Simulation summary

According to PBE, bcc elemental iron (Im-3m) has a B_0 of 191 GPa. In the lab, Fe (Im-3m) shows a bulk modulus of 160 GPa (approximate value).

At the HSE06@PBE level, In3Br2I (P-6m2) shows a theoretical minimum direct band gap of 1.241 eV.

According to LDA, CsCuI3 (P6_3/mmc) (remark: doubtful: it includes the strain energy of another functional's geometry) has a ΔE_f of -0.9 eV atom⁻¹.

At the GW (G0W0 from PBE) level, SnGeO4 (I-4m2) shows a theoretical minimum direct band gap of 3.113 eV.

At the PBE level, cubic niobium(III) nitride shows an avg. Fermi velocity v_F of 8.260 10⁵ m/s.

At the SevenNet-0 (machine-learned potential) level, Al2GaBNAs3 (Amm2) shows a Hill shear modulus of 30.63 GPa and a Hill-averaged Young's modulus of 81.01 GPa.

According to PBE, YInAlN3 (P3m1) has a static dielectric constant κ of 48.

According to SevenNet-0 (machine-learned potential), PtRhCu2 (C2/m) (remark: without LO-TO splitting) has a highest Γ-point phonon frequency of 244 1/cm.

At the LDA level, CdZn5Te6 (C222) shows a B_0 of 59 GPa.

At the HSE06 level, 1T-germanium(IV) selenide (on the lattice of SnSe2) shows a theoretical band gap E_g of 0.0 eV. Measurements on unstrained GeSe2 (amorphous) find an optical gap of 2.2 eV (optical absorption).

According to PBEsol, zinc germanium dinitride (R-3m) (+0.5% biaxial strain in the (10-10) plane) has an out-of-plane strain normal to (10-10) of -0.278 %.

According to PBE, La2FeGaO6 (R-3) has a maximum local spin moment of 3.961 μ_B.

According to PBEsol, Zn2SnGeO6 (R3) (+1.5% biaxial strain in the (10-10) plane) has a cell parameter along the c axis of 13.78 angstrom, a density ρ of 6.552 g/cm^3, a mean nearest-neighbour (NN) spacing of 1.952 angstrom, a minimum distance from Sn to its nearest neighbors of 2.036 angstrom, a longest Sn bond length in the first coordination shell of 2.147 angstrom and an out-of-plane strain normal to (10-10) of -1.179 %.

At the PBE level, B11 TiAg (P4/nmm) (remark: doubtful) shows an avg. Fermi velocity v_F of 2.538 10⁵ m/s.

At the PBE level, VTiSi2 (P2_1/m) shows an average volume per atom of 14 Å³ per atom.

At the PBE level, Eu2HgIn (Fm-3m) shows a lattice parameter a of 7.843 angstrom, a density ρ of 8.527 g/cm^3 and a mean nearest-neighbour (NN) spacing of 3.396 angstrom.

At the PBEsol level, cubic CaZrO3 (Pm-3m) (remark: doubtful) shows a harmonic mean of the directional hole effective masses of 1.252 mₑ.

According to rSCAN, Al2B2N3P (Pmm2) (remark: doubtful: it includes the strain energy of another functional's geometry) has a ΔE_f of -0.3 eV atom⁻¹.

According to PBEsol, InGaPAs (Pm) (+1.2% biaxial strain in the (100) plane) has a lattice parameter a of 5.677 angstrom, a unit cell dimension b of 4.116 angstrom, a cell parameter along the c axis of 8.272 angstrom, a density ρ of 4.990 g/cm^3, a mean nearest-neighbour (NN) spacing of 2.435 angstrom and a minimum distance from In to its nearest neighbors of 2.538 angstrom.

At the r²SCAN level, GeTi2O6 (C222) shows a theoretical band gap E_g of 4.1 eV.

At the PBEsol level, CaAl2ZrO6 (R32) (at 4.5 GPa) shows an average volume per atom of 10 Å³ per atom.

According to PET-OMAD-S (machine-learned potential), NiAuAg6In4 (Cm) (+2% biaxial strain in the (010) plane) has a strain energy per atom of 4.951 meV/atom and an average in-plane stress (tensile positive) of 2.155 GPa.

According to PBEsol, ZnAl (Fd-3m) (remark: doubtful) has a DOS within ~0.2 eV of E_F of 0.351 states/eV per atom.

At the PBEsol level, IrPt7 (Cmmm) (-1% biaxial strain in the (001) plane) shows a theoretical band gap E_g of 0.0 eV.